First-principles data

the loss of one H atom from adsorbed HN(CH$_{3}$)$_{2}$ to the Ru(0001) surface, leaving CH$_{3}$NHCH$_{2}$* and H* was studied in harmonic transition-state theory on rev-vdW-DF2 (remark: this method missed its lab check on barriers), where its log10(k$_{f}$/s⁻¹) at 200 °C equals 7.2, its log10(k$_{f}$/s⁻¹) at 300 °C equals 8.1, its log10(k$_{f}$/s⁻¹) at 400 °C equals 8.8, its base-10 logarithm of the per-site reverse rate constant in s⁻¹ at 300 °C and unit coverages equals 4.6 and its log10 of the reaction probability per gas-surface collision at 300 °C equals 0.0.
Within harmonic transition-state theory on r2SCAN+rVV10//rev-vdW-DF2, the reaction NH3* + F* → NH2* + HF* on Mo/N-terminated β-Mo2N(001) (remark: the same calculation in rev-vdW-DF2 missed its lab check on barriers; the program warned about an electronic state; a lower minimum lies just before the saddle) is found to have a log10 of the forward reaction rate per site in s⁻¹ at unit coverages and 200 °C of -1.1, a log10 of the forward reaction rate per site in s⁻¹ at unit coverages and 300 °C of 1.2 and a log10 of the forward reaction rate per site in s⁻¹ at unit coverages and 400 °C of 2.8.
Within harmonic transition-state theory on r2SCAN+rVV10//rev-vdW-DF2, the Langmuir–Hinshelwood reaction of TaNF$_{2}$* with H* yielding TaNF* and HF* on N-terminated epsilon-TaN(10-11) (remark: the same calculation in rev-vdW-DF2 missed its lab check on barriers; the saddle is only one stage's, and another may be higher; freeing the products takes more than this barrier; DFT didn't follow the whole path; a reactant or product has no intact minimum) is found to have a log10 of the forward reaction rate per site in s⁻¹ at unit coverages and 200 °C of -21.6, a log10 of the forward reaction rate per site in s⁻¹ at unit coverages and 300 °C of -15.2 and a log10 of the forward reaction rate per site in s⁻¹ at unit coverages and 400 °C of -10.7.
the reaction HCHO* → CH2* + O* on Rh(111) was studied in harmonic transition-state theory on optB88-vdW//rev-vdW-DF2 (remark: the same calculation in rev-vdW-DF2 missed its lab check on barriers), where its log10(k$_{f}$/s⁻¹) at 200 °C equals 2.3, its log10(k$_{f}$/s⁻¹) at 300 °C equals 4.2, its log10(k$_{f}$/s⁻¹) at 400 °C equals 5.6, its base-10 logarithm of the per-site reverse rate constant in s⁻¹ at 300 °C and unit coverages equals 1.1 and its log10 of the reaction probability per gas-surface collision at 300 °C equals -3.9.
Within harmonic transition-state theory on rev-vdW-DF2, loss of a C atom from COH* to the Al-terminated Al$_{3}$Ti(110) surface, leaving OH* + C* (remark: this method missed its lab check on barriers) is found to have a log10(k$_{f}$/s⁻¹) at 200 °C of 8.8, a log10(k$_{f}$/s⁻¹) at 300 °C of 9.4 and a log10(k$_{f}$/s⁻¹) at 400 °C of 9.9.
Within harmonic transition-state theory on rev-vdW-DF2, the surface step Al(CH3)2Cl* + RuF5* → Al(CH3)2ClF* + RuF4* on the aluminum-terminated (100) face of RuAl (remark: this method missed its lab check on barriers) is found to have a log10 of the forward reaction rate per site in s⁻¹ at unit coverages and 200 °C of 8.4, a log10 of the forward reaction rate per site in s⁻¹ at unit coverages and 300 °C of 9.3, a log10 of the forward reaction rate per site in s⁻¹ at unit coverages and 400 °C of 9.9 and a base-10 logarithm of the per-site reverse rate constant in s⁻¹ at 300 °C and unit coverages of -10.3.
Within harmonic transition-state theory on r2SCAN+rVV10//rev-vdW-DF2, the dissociation step *Mo(PF$_{2}$)$_{2}$(PF$_{3}$)$_{2}$ → *Mo(PF$_{2}$)(PF$_{3}$)$_{2}$ + *PF$_{2}$ on the (110) facet of Mo (remark: the same calculation in rev-vdW-DF2 missed its lab check on barriers; an earlier saddle may be higher) is found to have a log10(k$_{f}$/s⁻¹) at 200 °C of 6.2, a log10(k$_{f}$/s⁻¹) at 300 °C of 7.3, a log10(k$_{f}$/s⁻¹) at 400 °C of 8.1 and a base-10 logarithm of the per-site reverse rate constant in s⁻¹ at 300 °C and unit coverages of 8.0.
Within harmonic transition-state theory on RPBE//rev-vdW-DF2, the conversion of adsorbed Ti(NH$_{3}$)I to adsorbed Ti(NH$_{2}$)(HI) on the N/Ti-terminated TiN(100) surface (remark: the barrier may be too low, as DFT didn't follow the whole path) is found to have a log10(k$_{f}$/s⁻¹) at 200 °C of -7.6, a log10(k$_{f}$/s⁻¹) at 300 °C of -3.9, a log10(k$_{f}$/s⁻¹) at 400 °C of -1.2 and a lg(k$_{rev}$/s⁻¹) at 300 °C of 6.6.
Within harmonic transition-state theory on r2SCAN+rVV10//rev-vdW-DF2, the dissociation step *SiFCH$_{3}$ → *CH$_{3}$ + *SiF on the (111) facet of Ir (remark: the same calculation in rev-vdW-DF2 missed its lab check on barriers) is found to have a log10(k$_{f}$/s⁻¹) at 200 °C of 9.0, a log10(k$_{f}$/s⁻¹) at 300 °C of 9.5, a log10(k$_{f}$/s⁻¹) at 400 °C of 9.9 and a base-10 logarithm of the per-site reverse rate constant in s⁻¹ at 300 °C and unit coverages of 7.2.
Within harmonic transition-state theory on r2SCAN+rVV10//rev-vdW-DF2, the elementary step ScCl$_{3}$* → ScCl$_{2}$* + Cl* on Al$_{3}$Sc(111) (Al/Sc termination, H precoverage 10.3 nm⁻²) (surface cell area 1.16 nm²) (remark: the same calculation in rev-vdW-DF2 missed its lab check on clean surfaces' barriers; the barrier may be far too high, as the path may not begin at the reactant's lowest pose; the layer rearranges into a higher form than its reference, and a lower one may exist; may be too fast, as any rise to the separated fragments isn't counted) is found to have a log10(k$_{f}$/s⁻¹) at 200 °C of 3.0, a log10(k$_{f}$/s⁻¹) at 300 °C of 4.7, a log10(k$_{f}$/s⁻¹) at 400 °C of 5.9 and a log10 of the reactive uptake coefficient at 300 °C, excluding site blocking by the layer of 0.0.
Within harmonic transition-state theory on r2SCAN+rVV10//rev-vdW-DF2, the reaction TaBr2* + H* → TaBr* + HBr* on Si-terminated TaSi2(10-12) (remark: the same calculation in rev-vdW-DF2 missed its lab check on barriers) is found to have a log10 of the forward reaction rate per site in s⁻¹ at unit coverages and 200 °C of -4.1, a log10 of the forward reaction rate per site in s⁻¹ at unit coverages and 300 °C of -1.1, a log10 of the forward reaction rate per site in s⁻¹ at unit coverages and 400 °C of 1.0 and a base-10 logarithm of the per-site reverse rate constant in s⁻¹ at 300 °C and unit coverages of 11.6.
Within harmonic transition-state theory on rev-vdW-DF2, dissociation of adsorbed Hf(NH) into Hf* and NH* on Hf/N-terminated HfN(100) (remark: this method missed its lab check on barriers; the program warned about an electronic state) is found to have a log10(k$_{f}$/s⁻¹) at 200 °C of -12.9, a log10(k$_{f}$/s⁻¹) at 300 °C of -8.5, a log10(k$_{f}$/s⁻¹) at 400 °C of -5.4 and a base-10 logarithm of the per-site reverse rate constant in s⁻¹ at 300 °C and unit coverages of 10.5.
SiBr$_{2}$N(CH$_{3}$)$_{2}$* dissociation to N(CH$_{3}$)$_{2}$* + SiBr$_{2}$* on Si-terminated MoSi$_{2}$(112) (tetragonal phase) was studied in harmonic transition-state theory on optB88-vdW//rev-vdW-DF2 (remark: the same calculation in rev-vdW-DF2 missed its lab check on barriers), where its log10(k$_{f}$/s⁻¹) at 200 °C equals 10.9, its log10(k$_{f}$/s⁻¹) at 300 °C equals 11.3, its log10(k$_{f}$/s⁻¹) at 400 °C equals 11.6 and its base-10 logarithm of the per-site reverse rate constant in s⁻¹ at 300 °C and unit coverages equals 10.3.
Within harmonic transition-state theory on r2SCAN+rVV10//rev-vdW-DF2, the reaction Al(CH3)2* + TaF5* → Al(CH3)2F* + TaF4* on Al-terminated Al3Ta(110) (remark: the same calculation in rev-vdW-DF2 missed its lab check on barriers) is found to have a log10 of the forward reaction rate per site in s⁻¹ at unit coverages and 200 °C of 12.6, a log10 of the forward reaction rate per site in s⁻¹ at unit coverages and 300 °C of 12.5, a log10 of the forward reaction rate per site in s⁻¹ at unit coverages and 400 °C of 12.5 and a base-10 logarithm of the per-site reverse rate constant in s⁻¹ at 300 °C and unit coverages of 5.6.
Within harmonic transition-state theory on r2SCAN+rVV10//rev-vdW-DF2, the loss of one Cl ligand from Al(CH$_{3}$CH(CH$_{3}$)O)Cl$_{2}$* to form Al(CH$_{3}$CH(CH$_{3}$)O)Cl* + Cl* on γ-TiAl(110) (Al-terminated) (remark: the same calculation in rev-vdW-DF2 missed its lab check on barriers; the slab's lower magnetic state isn't used) is found to have a log10(k$_{f}$/s⁻¹) at 200 °C of 9.2, a log10(k$_{f}$/s⁻¹) at 300 °C of 9.9, a log10(k$_{f}$/s⁻¹) at 400 °C of 10.3, a base-10 logarithm of the per-site reverse rate constant in s⁻¹ at 300 °C and unit coverages of 12.3 and a log10 of the reaction probability per gas-surface collision at 300 °C of 0.0.
Within harmonic transition-state theory on optB88-vdW//rev-vdW-DF2, *NH$_{3}$ + *F → *NH$_{2}$ + *HF on the mixed Ni/Si-terminated NiSi(111) surface (remark: the same calculation in rev-vdW-DF2 missed its lab check on barriers) is found to have a log10 of the forward reaction rate per site in s⁻¹ at unit coverages and 200 °C of -2.2, a log10 of the forward reaction rate per site in s⁻¹ at unit coverages and 300 °C of 0.3 and a log10 of the forward reaction rate per site in s⁻¹ at unit coverages and 400 °C of 2.1.